Task: estimate the HSE06 result for tetragonal intermetallic Zr3PdHg4 (I4/mmm, #139) (remark: doubtful: it includes the strain energy of another functional's geometry).
Answer: energy of mixing ΔE_mix (reference states: ZrHg and PdHg, both in space group P4/mmm) 50.08 meV atom⁻¹

Task: estimate the MACE-MPA-0 (machine-learned potential) result for tetragonal intermetallic ZrPd3Hg4 (I4/mmm, #139) (remark: doubtful: the cell and its end members may not have kept one structure).
Answer: energy of mixing ΔE_mix (reference states: ZrHg and PdHg, both in space group P4/mmm) 80.12 meV atom⁻¹

Q: What does LDA give for tetragonal intermetallic ZrPdHg2 (P4/mmm, #123) (remark: doubtful: the cell and its end members may not have kept one structure)?
A: The energy of mixing ΔE_mix (reference states: ZrHg and PdHg, both in space group P4/mmm) is 71.97 meV atom⁻¹.